r2SCAN+rVV10 gives Cs5SnAs2P (P21/c, No. 14) a modulus of rigidity of 10 GPa and an E of 24 GPa.
r2SCAN+rVV10, harmonic gives CsSn2I5 (C2/m, No. 12) a lowest Γ-point optical phonon frequency (r2SCAN, negative if imaginary) of 21 1/cm, an ω_max(Γ) (r2SCAN, no LO-TO splitting) of 111 1/cm, a lowest cell-doubling phonon frequency (r2SCAN, negative if imaginary) of -10 1/cm, a softest unstable phonon frequency calculated with the r2SCAN functional (negative, or 0 if there is none) of -10 1/cm and a highest phonon frequency calculated with r2SCAN of 152 1/cm.